Calculated properties

Q: What does the RPA on formation and cohesion (on r²SCAN's orbitals) give for Li2HfN2 (lithium hafnium nitride) (P-3m1)?
A: The formation energy by the RPA is -1.29 eV per atom and the cohesive energy by the RPA is 5.04 eV per atom.

Task: estimate the the RPA on formation and cohesion (on r²SCAN's orbitals) result for FeAl (P4/mmm).
Answer: formation energy by the RPA -0.26 eV per atom and cohesive energy by the RPA 3.98 eV per atom
Experimentally, FeAl (B2, Pm-3m) has a formation enthalpy of -50 kJ/mol, or -0.26 eV/atom.